Computed values

With AMSET (on r²SCAN's bands), we obtain for SrPdTeO6 [P312, No. 149] a μn (photodiode) of 2.6 cm²/(V s) and a hole drift mobility in the photodiode of 1.7 cm²/(V s).